PBEsol predicts that In2YAlN4 (#82) has a directional harmonic mean hole mass ⟨1/mh*⟩⁻¹ of 2.187 m_0.